Simulation summary

Compound; Space group; System; Functional; Remark; Work function [eV]
CuGeNO; Pmc21, orthorhombic; (110) slab, 8.4 Å thick film; PBEsol+D3(BJ); -; 5.37
epsilon-Au3In; -; (001) slab, 15.4 Å thick film; OFR2; -; 4.60
TaVB4; P6/mmm, hexagonal; (11-20) slab, 6.1 Å thick film; r²SCAN+D3(BJ)-ATM+SOC; -; 5.06
Pt6Cu5Al; Cmmm, orthorhombic; (010) slab, 17.6 Å thick film; MVS; -; 4.89
Hf2TaNbO8; Cmm2, orthorhombic; (100) slab, 10.2 Å thick film; GGA-PBEsol; doubtful: a label or description may not fit the structure that was computed; 4.02
Ta8Au; I4/mmm, tetragonal; (110) slab, 6.8 Å thick film; GGA-PBEsol; -; 4.81
Hf3Sb; I-4, tetragonal; (110) slab, 15.7 Å thick film; HSE03; -; 3.55
SrNi4In2; I4/mcm, tetragonal; (101) slab, 5.5 Å thick film; GGA-PBEsol; -; 3.49